{"formula": "Si-site N near the boundary between SiO2 and polar-face 4H-SiC", "case": "0.6 Å from the SiO2/4H-SiC(000-1) interface (C face, interface 2), on the SiC side, site bonded to 4 C", "xc": "HSE06", "remark": "one site in one model; one charge is only metastable; includes a wider rearrangement of the stack; this method missed its lab check", "thermodynamic charge-state transition energy (-1/-2) measured from the valence band top of 4H-SiC [eV]": 4.35, "depth of the -1/-2 charge transition level below the conduction band edge of 4H-SiC [eV]": -1.21, "-1/-2 CTL referenced to the VBM of amorphous SiO2 [eV]": 6.70, "thermodynamic transition level (-1/-2), energy below the conduction band minimum of amorphous SiO2 [eV]": 0.77, "thermodynamic charge-state transition energy (-1/-3) measured from the valence band top of 4H-SiC [eV]": 4.19, "depth of the -1/-3 charge transition level below the conduction band edge of 4H-SiC [eV]": -1.06}